Crystal	Case	Functional	Remark	Result
bare C54-TiSi2(001)	C atom (bonded to 3 H and B) of intact adsorbed BMe3, coverage 0.64 per nm²	r²SCAN ΔSCF on r²SCAN+rVV10 geometries	its lab check passed, but had no case like this; the thin slab distorts; the surface is metastable, as it has a lower form; a bond of the surface opens	C 1s binding energy (referenced to the Fermi level, calibrated to one measured line) 284.07 eV
amorphous SiO2 with 2.1 OSiMe3 and 2.1 OH per nm²	surface C atom (bonded to 3 H, and to C of the adsorbate; 1.0 Å above the adsorbate-free surface's top heavy atom) beside reacted EtCOOH (turned into C4H9O2 (with CH3 from the slab, on Si)), coverage 0.69 per nm²	HSE06 ΔSCF on r²SCAN+rVV10 geometries	its lab check passed, but had no case like this; one small patch, and a learned potential made the glass; the surface is metastable, as it has a lower form; other products may be lower	BE(C 1s) relative to E_vac of the surface prior to adsorption (single-line experimental calibration) 289.69 eV